First-principles data

At the HSE06 level, cubic Na3SeF in No. 221 shows a calculated minimum direct band gap of 3.45 eV and a calculated electronic band gap Eg with SOC included of 3.24 eV.

According to r2SCAN with spin–orbit coupling, rhombohedral Na3PO3Se in No. 161 has a r²SCAN bandgap including SOC of 4.23 eV.

At the r2SCAN with spin–orbit coupling level, Cs2RbCa2Cl7 in I4/mmm shows a valence-band spin-splitting energy of 0.00 meV, a valence-band spin-splitting strength αv of 0.00 eV Å, a conduction-electron spin splitting of 0.00 meV and a conduction-band spin-splitting coefficient α of 0.00 eV Å.

At the r²SCAN level, tetragonal MnRuSn4 in No. 97 shows a net magnetic moment μ of 0.0 μB/atom.

At the r²SCAN level, orthorhombic BiCuSCl2 in No. 63 shows a principal component of the electric field gradient at the chlorine site of 4.97 ×10²¹ V/m², a Cl-site field-gradient asymmetry parameter of 0.14, an absolute value of the nuclear quadrupole coupling constant of chlorine of 9.82 MHz and a highest NQR transition frequency for Cl of 4.93 MHz.

At the r2SCAN+U+rVV10 shifted to the HSE06 gap level, CoPd2O6 in P-31m shows a refractive index extrapolated to infinite wavelength of 2.98, an electronic contribution to the dielectric constant of 8.85, a real refractive index (589 nm) of 3.36, a static electronic birefringence of 0.736, a refractive-index anisotropy at 589 nm of 0.896 and a lowest photon energy with direct absorption coefficient α_dir ≥ 1 μm⁻¹ of 2.61 eV.

According to r²SCAN, monoclinic BaBiMgF7 in No. 14 has an incompressibility K of 44.8 GPa.

At the r²SCAN level, orthorhombic BaSrCuGeSi2 in No. 69 shows a wavelength of the reflectance dip of 440 nm and a reflectivity at the dip of 39 %.

At the r2SCAN+rVV10 level, triclinic BiSbP in No. 2 shows a V/N of 29 Å³ per atom.

According to r²SCAN, hexagonal BaPd2Cu3 in No. 191 has an absorption cross section per particle volume (C_abs/V) for a small sphere immersed in water, 400 to 700 nm of 19 μm²/μm³ and an absorption cross section per particle volume (C_abs/V) for a small sphere immersed in water, 700 to 1350 nm of 6.8 μm²/μm³.

According to r²SCAN, orthorhombic ZrTaAl2 in No. 62 has a bare conduction-electron plasma energy Ep of 3.15 eV, a lowest principal unscreened plasma frequency of 2.56 eV, a lowest plasmon energy of 17.61 eV, a solar absorptivity of the opaque material of 45 %, a visible transmittance T_vis at a film thickness of 10 nm of 24 % and a width of the photon-energy range with hyperbolic dispersion of 0.00 eV.

According to r²SCAN, orthorhombic Y2Cu2Ag in No. 65 has a heat of formation of -0.3 eV/atom.